Simulation summary

## WIrRh, (010)-oriented slab, about 9 Å thick (on the ordered crystal's own axes), with Co for the outermost Ir
r2SCAN meta-GGA results
D(E) averaged from about 0.2 eV below to about 0.2 eV above EF: 0.850 states/eV per atom
spin polarisation of the electronic states near the Fermi level: -20.51 %
highest spin moment of any atom: 1.880 μ_B

## ScZrP2 (R-3m)
r2SCAN+SOC results
D(E) averaged from about 0.2 eV below to about 0.2 eV above EF: 0.373 states/eV per atom
mean Fermi velocity ⟨vF⟩: 6.439 10⁵ m/s